orthorhombic LaMn$_{2}$GeC [Cmcm, No. 63] by r²SCAN => resistivity times mean free path along worst axis 177 ×10⁻¹⁶ Ω m²
orthorhombic Ba$_{4}$PtCu$_{3}$ [Pmm2, No. 25] by r²SCAN => resistivity times mean free path along worst axis 39.5 ×10⁻¹⁶ Ω m²
monoclinic CrTiSe$_{4}$ [P2/m, No. 10] by r²SCAN+rVV10 => resistivity times mean free path along worst axis 43.8 ×10⁻¹⁶ Ω m², spin polarisation of current 7 %
La4Sc [I4/mmm] by r²SCAN => resistivity times mean free path along worst axis 32.3 ×10⁻¹⁶ Ω m², spin polarisation of current 15 %